Simulation summary

Task: estimate the r2SCAN+rVV10 result for a freestanding (101)-oriented ZrO₂ thin film 8 cation layers thick, cut from the ferroelectric orthorhombic Pca2_1 phase (polar axis c, with 1 × (O²⁻ added on the positive face and O²⁻ taken off on the negative face) per 37 Å² cell) (remark: not checked against measurements; includes the effect of the field from its faces' net charge).
Answer: slab energy in excess of the bulk crystal divided by the total area of both surfaces 1.979 J/m^2, energy measured from that of the bulk P21/c monoclinic structure 607.4 meV per cation and (E − E_bare)/N for N charge pairs placed on the film's surfaces -0.757 eV

Task: estimate the PBEsol on r2SCAN+rVV10 geometries result for a freestanding (111)-oriented Hf₀.₅Zr₀.₅O₂ thin film 8 cation layers thick, cut from the ferroelectric orthorhombic Pca2_1 phase (c-axis polarization, alternating hafnium and zirconium planes, H₂O uptake of 4 per 45 Å² per side) (remark: not checked against measurements; includes the effect of the field from its faces' net charge).
Answer: surface excess energy per unit area relative to the parent crystal and gaseous H₂O at 0 K, averaged over both sides -0.192 J/m^2 and E − E_ref (ref.: bulk monoclinic P21/c with isolated H₂O at 0 K) 21.3 meV per cation

Q: What does one-shot HSE06 on r2SCAN+rVV10 orbitals and geometries give for a freestanding polar orthorhombic (Pmn2_1) HfO₂ (011) slab with 2 cation layers (indexed with a = 3.4 Å, b = 5.1 Å, c = 3.8 Å, no adsorbates, positive and negative faces defined by the polarization of the unrelaxed slab) (remark: not checked against measurements; the film left that phase as it relaxed, and what it became depends on the search)?
A: The slab energy in excess of the bulk crystal divided by the total area of both surfaces is 0.950 J/m^2 and the energy measured from that of the bulk P21/c monoclinic structure is 780.0 meV per cation.

Task: estimate the r2SCAN+rVV10 result for a free-standing (0001) film of 4 cation layers cut from hexagonal (P-3m1) La2O3 (indexed on a 3.9 × 3.9 × 6.1 Å cell, 2×2 cell, with 7 H2O taken up on each face per 53 Å² cell) (remark: not checked against measurements; the film left that phase as it relaxed, and what it became depends on the search; the phase may yet survive in DFT).
Answer: surface excess energy per unit area relative to the parent crystal and gaseous H₂O at 0 K, averaged over both sides -1.543 J/m^2 and energy relative to the bulk hexagonal (P-3m1) phase and free H2O at 0 K -643.2 meV per cation